Computed values

r²SCAN run on Ti2TaAlIr4Pt8 (Fmm2), on the lattice of Ti2TaAlIr4Co8 finished: calculated band gap E_g = 0.0 eV
GGA-PBEsol run on inverse Heusler Fe2CoSi (F-43m, cubic), ε_biax = +3% in the (001) plane finished: density ρ = 7.601 g/cm^3, average nearest-neighbor distance = 2.418 Å, shortest Co–neighbor distance in the first coordination shell = 2.418 Å, longest Co–neighbour distance in the first coordination sphere = 2.418 Å, out-of-plane strain normal to (001) = -3.339 %
MACE-MPA-0 (machine-learned potential) run on WInO4 (Cmmm, orthorhombic), uniaxially strained by +2% along [010], zero transverse strain (remark: doubtful: it relaxed to a cell whose proportions differ from the given one's by over 8%) finished: E_strain = 3.826 meV/atom, tension-positive uniaxial stress = 4.553 GPa
evGW0@PBEsol run on Ba2GeSe2S2 (P21/m, monoclinic) finished: calculated direct band gap = 3.342 eV
SevenNet-l3i5 (machine-learned potential) run on CdSnZn2Te4 (C2, monoclinic) finished: V/N = 35 Å³ per atom
rSCAN run on Cr3Si-type Nb3Si, ε_biax = -1.2% in the (111) plane finished: DOS near E_F (about ±0.2 eV) = 1.256 states/eV per atom
PET-OMat-S (machine-learned potential) run on Ba2IrScO6 (Fm-3m) finished: V/N = 14 Å³ per atom
r²SCAN run on KRb3Li4Te4 (I4mm, tetragonal), ε_biax = -1% in the (001) plane finished: V/N = 32 Å³ per atom
GGA-PBEsol run on BeCdZnSe3 (Imm2, orthorhombic) finished: frequency of the lowest Γ-point optical mode (negative values denote imaginary frequencies) = 45.78 cm^-1, orientationally averaged electronic relative permittivity ε_r,∞ = 7.168, long-wavelength index of refraction (isotropic average) = 2.677
TM run on Hf2TiSnTe6S2 (P2/m) finished: DOS near E_F (about ±0.4 eV) = 0.346 states/eV per atom
HSE run on ScAgZn2 (Fm-3m, cubic) (remark: doubtful: it includes the strain energy of another functional's geometry) finished: enthalpy of formation = -0.3 eV/atom
MACE-MPA-0 (machine-learned potential) run on BaPt2Si (P63/mmc, hexagonal) finished: enthalpy of formation = -0.8 eV/atom
PBEsol+SOC run on MnRu3Al2 (P4/mmm) (remark: not the ground state) finished: magnetization M = 0.4 Bohr magnetons per atom
HISS run on ε-cobalt metal (P4132, cubic), ε_biax = -3.6% in the (001) plane (remark: doubtful: the cells may be in different spin or electronic states, so their differences needn't come from the stated change) finished: magnetization M = 1.8 Bohr magnetons per atom [measured: unstrained Co (hcp, P63/mmc): saturation moment per atom 1.7 μB]
TM run on copper(I) tetracyanoborate (CuBC4N4) (P-43m, cubic), +2% (110) biaxial strain, out-of-plane dimension fixed finished: E_strain = 4.549 meV/atom, ⟨σ_∥⟩ (tension positive) = 2.514 GPa
PET-MAD-S 1.6 (machine-learned potential) run on Ir6CdAl5 (Cmmm, orthorhombic) finished: enthalpy of formation = -0.8 eV/atom
r²SCAN run on Ti4NiCu3 (Pmm2, orthorhombic) finished: density ρ = 6.560 g/cm^3, average nearest-neighbor distance = 2.548 Å, lattice constant a = 3.081 Å, lattice constant b = 6.169 Å, cell length c = 5.870 Å, mean distance d_avg of the 14 nearest atoms from the Ni site = 2.756 Å
r²SCAN run on ZrRuCoGa (F-43m, cubic) finished: DOS near E_F (about ±0.2 eV) = 0.108 states/eV per atom, Hill-averaged shear modulus G_H = 96.92 GPa, polycrystalline Young's modulus (Hill) = 249.8 GPa, C11 = 324.6 GPa, C12 = 133.7 GPa, C44 = 97.92 GPa
HISS run on CH4N2Se (Pmc21, orthorhombic), strained +5.4% in shear between [100] and [001] finished: calculated direct band gap = 4.484 eV, directional harmonic mean hole mass ⟨1/m_h*⟩⁻¹ = 1.113 m0
GGA-PBEsol run on In4ZrTe4 (P-1, triclinic), +2% axial strain in the [001] direction finished: E_strain = 1.602 meV/atom, tension-positive uniaxial stress = 0.818 GPa
rev-vdW-DF2 run on InB7N8 (Imm2, orthorhombic) finished: V/N = 10 Å³ per atom
LDA run on CaAu5Pb2 (Immm, orthorhombic) (remark: doubtful: it includes the strain energy of another functional's geometry) finished: enthalpy of formation = -0.3 eV/atom
PET-OMat-S (machine-learned potential) run on Y2PdAu3Ga4 (P-4m2, tetragonal), constrained to the Y2PdCu3Ga4 lattice finished: C44 = 52.70 GPa, Hill-averaged Poisson ratio = 0.406, longitudinal acoustic velocity (polycrystalline average) = 4.384 km s⁻¹, transverse wave speed c_T in a polycrystalline solid = 1.741 km s⁻¹, elastic Debye temperature θ_D = 226.3 K
vdW-DF run on ZrPd2O6 (P-31m, trigonal) finished: C13 = 140.1 GPa, C33 = 199.3 GPa, C44 = 114.1 GPa, Hill-averaged Poisson ratio = 0.300, longitudinal acoustic velocity (polycrystalline average) = 6.784 km s⁻¹, transverse wave speed c_T in a polycrystalline solid = 3.626 km s⁻¹
MACE-MPA-0+D3(BJ) (machine-learned potential) run on strontium pyroantimonate (Sr2Sb2O7) (Cmcm, orthorhombic) finished: V/N = 14 Å³ per atom
LDA run on PtNb2Se6 (C2/m, monoclinic), at 1 GPa finished: DOS near E_F (about ±0.2 eV) = 0.204 states/eV per atom
r²SCAN run on InSnAs (I4mm, tetragonal) finished: enthalpy of formation = 0.1 eV/atom
HSE06+D3 run on C4H8CuN2O4 (P21/c), at 4 GPa finished: largest local magnetic moment (spin contribution) = 0.710 μB
BEEF-vdW run on Fe2S3N (Cc, monoclinic) (remark: doubtful: it includes the strain energy of another functional's geometry) finished: enthalpy of formation = -0.1 eV/atom
r2SCAN+D3(BJ) run on TiNbSn2S8 (P2/m, monoclinic) finished: density ρ = 4.075 g/cm^3, average nearest-neighbor distance = 2.476 Å, lattice constant a = 5.771 Å, lattice constant b = 7.076 Å, cell length c = 6.334 Å, angle between the a and c axes of the conventional cell = 90.04 °
LDA run on InAl3AsSb3 (R3m, rhombohedral) finished: enthalpy of formation = -0.2 eV/atom
GGA-PBEsol run on Zr3MoC4 (I4/mmm) finished: calculated band gap E_g = 0.0 eV